First-principles data

## I4/mmm WSi2(101) on P21/c As2Se3(010)
r2SCAN+rVV10 with HSE06 band edges results
remark: this method failed a lab check: a barrier's change between two metals on one substrate
n-SBH: 1.01 eV
p-SBH: 0.956 eV

## hexagonal SrAg5(11-21)/M'-GdTaO4(001) interface
r2SCAN+rVV10 with HSE06 band edges results
remark: this method failed a lab check: a barrier's change between two metals on one substrate; 4f levels left out
n-SBH: 0.939 eV
p-SBH: 4.66 eV

## P63/mmc Mg(10-11) on P-31m BaSb2O6(11-20), fit 3
r2SCAN+rVV10 with HSE06 band edges results
remark: this method failed a lab check: a barrier's change between two metals on one substrate
n-SBH: 0.312 eV
p-SBH: 4.55 eV

## Fm-3m Al(100) on P21/c La2Si2O7(100)
r2SCAN+rVV10 with HSE06 band edges results
remark: this method failed a lab check: a barrier's change between two metals on one substrate
n-SBH: 4.32 eV
p-SBH: 2.63 eV

## CsCl-type NdZn(110)/spinel ZnRh2O4(110) interface
r2SCAN+rVV10 with HSE06 band edges results
remark: this method failed a lab check: a barrier's change between two metals on one substrate; 4f levels left out
n-SBH: 1.34 eV
p-SBH: 1.59 eV

## ZrSi2-type HfGe2(021)/orthorhombic RuSb2(010) interface
r2SCAN+rVV10 with HSE06 band edges results
remark: this method failed a lab check: a barrier's change between two metals on one substrate
n-SBH: -0.0478 eV
p-SBH: 0.569 eV

## AlAs(110) covered by TiSi
r2SCAN with HSE06 band edges results
remark: this method failed a lab check: a barrier's change between two contacts on one III–V crystal; this method failed a lab check: a barrier's change between two nitrides or other such compounds on Si or Ge
n-SBH: 0.654 eV
p-SBH: 1.34 eV

## bcc W(100)/orthorhombic GeS(100) interface
r2SCAN+rVV10 with HSE06 band edges results
remark: this method failed a lab check: a barrier's change between two metals on one substrate
n-SBH: 0.452 eV
p-SBH: 1.24 eV